{"formula": "wurtzite AlN", "sg": "P63mc", "case": "Ca on Al's site next to Hf on Al's site, charge -1, spin 1/2, about C1 symmetry, nucleus: Al with 4 N at 1.81 to 1.90 Å, 3.29 Å from the atom with the most spin", "xc": "DD-PBE0 on HSE06 geometries", "remark": "the isotropic part lacks core polarization", "isotropic hyperfine parameter a for ²⁷Al [MHz]": 34.6, "²⁷Al dipolar hyperfine coupling b (A_∥ = a_iso + 2b) [MHz]": 1.67}
{"formula": "theta-Al₂O₃", "case": "hafnium–fluorine defect pair (Hf_Al–F_O), charge -1, spin 1/2, on the O site with 3 Al at a mean 1.83 Å and the Al site with 6 O at a mean 1.93 Å, about C1 symmetry, nucleus: Al with 3 O at 1.80 to 1.89 Å, 2.8 Å from the atom with the most spin", "xc": "PBEsol on HSE06 geometries", "remark": "the isotropic part lacks core polarization", "isotropic hyperfine parameter a for ²⁷Al [MHz]": 55.2, "²⁷Al dipolar hyperfine coupling b (A_∥ = a_iso + 2b) [MHz]": 10.7}